DFT results

At the LDA level, dyscrasite (Ag₃Sb) (space group Pmm2) (+2% [001] uniaxial strain, lateral dimensions fixed) shows a density of states within about 0.2 eV of the Fermi level of 0.299 states/eV per atom and a mean Fermi velocity of 9.046 10⁵ m/s.
At the PBEsol level, MnFePtPd (space group Cmmm) (in the MnFePtNi lattice) shows a density of states within about 0.2 eV of the Fermi level of 1.421 states/eV per atom, a spin polarisation near the Fermi level of 10.13 % and a largest spin moment on one atom of 2.764 μB.
According to LDA, Cr3TaCN3 (space group P3m1) (+0.8% uniaxial strain along [0001]) has a density of states within about 0.2 eV of the Fermi level of 0.417 states/eV per atom.
According to r2SCAN, TiTaAl₆ (space group Cmmm) (under biaxial strain of -3% in the (001) plane) has a density of states within about 0.2 eV of the Fermi level of 0.275 states/eV per atom.
According to TPSS, Cd₄SnS₃Te₂ (space group I4mm) (in the Pb₄SnS₃Te₂ lattice) has a density of states within about 0.2 eV of the Fermi level of 0.206 states/eV per atom.
According to PBEsol, AgZnH₂ (space group P4/mmm) has a density of states within about 0.2 eV of the Fermi level of 0.171 states/eV per atom and a mean Fermi velocity of 10.40 10⁵ m/s.
At the AM05 level, CrNiSe2 (space group P-3m1) (at 7.5 GPa) shows a density of states within about 0.2 eV of the Fermi level of 0.612 states/eV per atom, a mean Fermi velocity of 3.301 10⁵ m/s, a spin polarisation near the Fermi level of 54.70 % and a largest spin moment on one atom of 2.474 μB.
According to LDA (VWN), ZrN (zirconium nitride) (space group P6₃/mmc) (in the NbN lattice) has a density of states within about 0.2 eV of the Fermi level of 0.332 states/eV per atom and a mean Fermi velocity of 6.235 10⁵ m/s.
According to PBE, AuAlSe₂ (space group P3m1) has a density of states within about 0.2 eV of the Fermi level of 0.250 states/eV per atom and a mean Fermi velocity of 2.580 10⁵ m/s.
According to r2SCAN+rVV10, TaSi2C3 (space group Imm2) has a density of states within about 0.2 eV of the Fermi level of 0.176 states/eV per atom.
According to r2SCAN, In2PSb (space group R3m) (+1% biaxial strain in the (0001) plane) has a density of states within about 0.2 eV of the Fermi level of 0.033 states/eV per atom.
At the LDA level, ZrMoSe₄ (space group P2/m) shows a density of states within about 0.2 eV of the Fermi level of 0.678 states/eV per atom and a largest spin moment on one atom of 0.000 μB.
At the PBE level, B5N4P (space group R3m) (-3% biaxial strain in the (0001) plane) shows a density of states within about 0.2 eV of the Fermi level of 0.088 states/eV per atom, an energy relative to the unstrained cell of 16.82 meV/atom and a mean in-plane stress, positive in tension of -16.59 GPa.
At the PBE+D2 level, Co2RuSi (space group Fm-3m) (on the lattice of Co2FeSi) shows a density of states within about 0.2 eV of the Fermi level of 1.350 states/eV per atom, a mean Fermi velocity of 2.096 10⁵ m/s, a spin polarisation near the Fermi level of -56.27 % and a largest spin moment on one atom of 1.224 μB.
According to PBE, SrTi₂HfO₆ (space group R32) has a density of states within about 0.2 eV of the Fermi level of 0.391 states/eV per atom, a spin polarisation near the Fermi level of 53.29 % and a largest spin moment on one atom of 0.487 μB.
At the optB88-vdW level, Ta (space group Im-3m) shows a density of states within about 0.2 eV of the Fermi level of 1.386 states/eV per atom and a mean Fermi velocity of 5.854 10⁵ m/s.
According to r2SCAN, Fe3RhN (space group Pm-3m) (+0.8% biaxial strain in the (111) plane) has a density of states within about 0.2 eV of the Fermi level of 0.643 states/eV per atom, a spin polarisation near the Fermi level of -78.29 % and a largest spin moment on one atom of 2.923 μB.
At the WC level, SrPdGa3 (space group Cmcm) (+3% uniaxial strain along [100], other dimensions held) shows a density of states within about 0.2 eV of the Fermi level of 0.313 states/eV per atom.
At the LDA level, MnFe₂Ni₃ (space group C2/m) (-3% [100] uniaxial strain) shows a density of states within about 0.2 eV of the Fermi level of 1.243 states/eV per atom, a spin polarisation near the Fermi level of -2.11 % and a largest spin moment on one atom of 2.309 μB.
At the PBEsol level, Pb2HfNbO6 (space group P4/mmm) (+0.75% biaxial strain in the (001) plane) shows a density of states within about 0.2 eV of the Fermi level of 0.370 states/eV per atom and a mean in-plane stress, positive in tension of 2.693 GPa.
At the PBE level, NiSi₂ (nickel disilicide) (space group Fm-3m) shows a density of states within about 0.2 eV of the Fermi level of 0.300 states/eV per atom and a mean Fermi velocity of 6.835 10⁵ m/s.
According to r2SCAN, TiWCN (space group R3m) (under 6 GPa) has a density of states within about 0.2 eV of the Fermi level of 0.309 states/eV per atom and a mean Fermi velocity of 6.621 10⁵ m/s.
According to optB88-vdW, an atomically thin sheet of NbSe₂ (niobium diselenide) has a density of states within about 0.2 eV of the Fermi level of 0.953 states/eV per atom.
At the r2SCAN+rVV10 level, CuAlH₄ (space group Cmmm) shows a density of states within about 0.2 eV of the Fermi level of 0.015 states/eV per atom.
At the PBE level, Ag₄VO₄ (space group I-4) (under biaxial strain of +0.5% in the (100) plane) (remark: doubtful) shows a density of states within about 0.2 eV of the Fermi level of 0.194 states/eV per atom.
At the GFN1-xTB (tight binding) level, Si2CGe (space group P3m1) (-3.6% uniaxial strain along [0001], other dimensions held) shows a density of states within about 0.2 eV of the Fermi level of 0.051 states/eV per atom, an energy relative to the unstrained cell of 18.76 meV/atom and a uniaxial stress, positive in tension of -10.31 GPa.
According to PBEsol, a sheet of MoS2 has a density of states within about 0.2 eV of the Fermi level of 0.421 states/eV per atom and a mean in-plane Young's modulus of the sheet of 106.0 N/m.
According to PBEsol, YZrRh₄ (space group F-43m) (under 15 GPa) has a density of states within about 0.2 eV of the Fermi level of 0.650 states/eV per atom.
At the optB88-vdW level, HfTi2N3 (space group P-3m1) (-1.5% uniaxial strain along [0001]) shows a density of states within about 0.2 eV of the Fermi level of 0.360 states/eV per atom, an energy relative to the unstrained cell of 2.758 meV/atom and a uniaxial stress, positive in tension of -5.611 GPa.
At the revPBE level, delta-tungsten mononitride (space group P-6m2) shows a density of states within about 0.2 eV of the Fermi level of 0.480 states/eV per atom and a mean Fermi velocity of 7.457 10⁵ m/s.
According to PBEsol, HfTi₃Si₂Ge₂ (space group Pm) (+2% [100] uniaxial strain, lateral dimensions fixed) has a density of states within about 0.2 eV of the Fermi level of 0.295 states/eV per atom, an energy relative to the unstrained cell of 4.832 meV/atom and a uniaxial stress, positive in tension of 5.472 GPa.
According to LDA, TiMoCSn (space group Pmm2) has a density of states within about 0.2 eV of the Fermi level of 1.093 states/eV per atom and a mean Fermi velocity of 2.291 10⁵ m/s.